Calculated properties

thermal ALD of NiAl on Al-terminated NiAl(100) from Ni(CH2CHCH2)Cp, then Al(CH3)2Cl, then H2 (doses: 10 Pa for 2 s then 100 Pa for 10 s then 100 Pa for 10 s, with 5 s purges) was studied in a mean-field microkinetic model on rev-vdW-DF2 (worse than guessing on published processes) (remark: this model missed its lab check; growth from the precursor alone may be false; the precursor already loosens a ligand as it lands; the model has no sink for the precursor's carbon, so any that stays limits growth; saturation is unsure, as dense layers rebuild the surface; no growth of NiAl, with solid C favoured; that may be false, as this functional puts deposition too far uphill), where its net GPC (Al, 100 °C) equals 0.00 atoms/nm² and its net GPC (Ni, 100 °C) equals 0.00 atoms/nm².
Within a mean-field microkinetic model on RPBE//rev-vdW-DF2 (worse than guessing on published processes), thermal ALD of RhAl on Al/Rh-terminated RhAl(110) from RhCp(CO)2, then AlH(CH3)2 (doses: 10 Pa for 2 s then 100 Pa for 10 s, with 5 s purges) (remark: this model missed its lab check; the model has no sink for the precursor's carbon, so any that stays limits growth; no growth of RhAl, with solid C favoured; that may be false, as this functional puts deposition too far uphill) is found to have a net GPC (Al, 200 °C) of 0.00 atoms/nm² and a net GPC (Rh, 200 °C) of 0.010 atoms/nm².
Within a mean-field microkinetic model on r2SCAN+rVV10//rev-vdW-DF2 (worse than guessing on published processes), thermal ALD of CuAl2 on Al/Cu-terminated θ-CuAl2(101) from [Cu(Me-amd)]2, then AlI3, then H2 (doses: 10 Pa for 2 s then 100 Pa for 10 s then 100 Pa for 10 s, with 5 s purges, Me-amd: N,N'-dimethylacetamidinate) (remark: this model missed its lab check; growth from the precursor alone may be false; the precursor already loosens a ligand as it lands; the model has no sink for the precursor's carbon, so any that stays limits growth; saturation is unsure, as dense layers rebuild the surface; self-limited growth, off the film's composition, with solid C favoured) is found to have a net GPC (Al, 100 °C) of 0.00 atoms/nm² and a net GPC (Cu, 100 °C) of 1.1 atoms/nm².
Within a mean-field microkinetic model on RPBE//rev-vdW-DF2 (worse than guessing on published processes), thermal ALD of CuAl on Al/Cu-terminated η2-CuAl(001) (axes b < c < a) from [Cu(iPr-amd)]2, then AlCl3, then H2 (doses: 10 Pa for 2 s then 100 Pa for 10 s then 100 Pa for 10 s, with 5 s purges, iPr-amd: N,N'-diisopropylacetamidinate) (remark: this model missed its lab check; growth from the precursor alone may be false; the precursor already loosens a ligand as it lands; the model has no sink for the precursor's carbon, so any that stays limits growth; saturation is unsure, as dense layers rebuild the surface; no growth of CuAl, with solid C favoured; that may be false, as this functional puts deposition too far uphill; not yet steady) is found to have a net GPC (Al, 300 °C) of 0.00 atoms/nm² and a net GPC (Cu, 300 °C) of 0.00 atoms/nm².
the three-pulse thermal ALD process for IrAl with Ir(CH₂CHCH₂)(CO)₃ first, AlCl₃ second and H₂ third on Al- and Ir-co-terminated IrAl(110) (doses: 10 Pa for 2 s then 100 Pa for 10 s then 100 Pa for 10 s, with 5 s purges) was studied in a mean-field microkinetic model on rev-vdW-DF2 (worse than guessing on published processes) (remark: this model missed its lab check; growth from the precursor alone may be false; the model has no sink for the precursor's carbon, so any that stays limits growth; no growth of IrAl, with solid Al2O3 favoured; that may be false, as this functional puts deposition too far uphill), where its net GPC (Al, 100 °C) equals -0.0053 atoms/nm².
thermal ALD of ZrAl3 on Al-terminated D023-ZrAl3(110) from ZrBr4, then AlCl3, then H2 (doses: 10 Pa for 2 s then 100 Pa for 10 s then 100 Pa for 10 s, with 5 s purges) was studied in a mean-field microkinetic model on rev-vdW-DF2 (worse than guessing on published processes) (remark: this model missed its lab check; etching; that may be false, as this functional puts deposition too far uphill), where its net GPC (Al, 300 °C) equals -0.57 atoms/nm² and its net GPC (Zr, 300 °C) equals -0.19 atoms/nm².
thermal ALD of Ni2Al3 on Al-terminated Ni2Al3(10-11) from NiCp(NO), then AlH3(N(CH3)3) (doses: 10 Pa for 2 s then 100 Pa for 10 s, with 5 s purges) was studied in a mean-field microkinetic model on optB88-vdW//rev-vdW-DF2 (worse than guessing on published processes) (remark: this model missed its lab check; growth from the precursor alone may be false; the model has no sink for the precursor's carbon, so any that stays limits growth; saturation is unsure, as dense layers rebuild the surface; the cycles deposit an excess of the co-reactant's metal, with solid Al2O3 favoured; the co-reactant alone keeps depositing its own metal), where its net GPC (Al, 100 °C) equals 1800 atoms/nm², its net GPC (Ni, 100 °C) equals 0.00 atoms/nm², its net GPC (Al, 400 °C) equals 480000 atoms/nm² and its net GPC (Ni, 400 °C) equals 0.00 atoms/nm².
Within a mean-field microkinetic model on optB88-vdW//rev-vdW-DF2 (worse than guessing on published processes), thermal ALD of RuAl on Al/Ru-terminated RuAl(110) from Ru(Me-amd)2(CO)2, then AlH(CH3)2 (doses: 10 Pa for 2 s then 100 Pa for 10 s, with 5 s purges, Me-amd: N,N'-dimethylacetamidinate) (remark: this model missed its lab check; the precursor already loosens a ligand as it lands; the model has no sink for the precursor's carbon, so any that stays limits growth; no growth of RuAl, with solid C favoured; that may be false, as this functional puts deposition too far uphill; the co-reactant alone keeps depositing its own metal) is found to have a net GPC (Al, 100 °C) of 0.20 atoms/nm² and a net GPC (Ru, 100 °C) of 0.00 atoms/nm².
thermal ALD of Al3Ti on Al-terminated Al3Ti(110) from TiCpCl3, then Al(C2H5)3 (doses: 10 Pa for 2 s then 100 Pa for 10 s, with 5 s purges) was studied in a mean-field microkinetic model on rev-vdW-DF2 (worse than guessing on published processes) (remark: this model missed its lab check; the model has no sink for the precursor's carbon, so any that stays limits growth; no growth of Al3Ti, with solid TiC favoured; that may be false, as this functional puts deposition too far uphill), where its net GPC (Al, 400 °C) equals 0.00 atoms/nm² and its net GPC (Ti, 400 °C) equals 0.00 atoms/nm².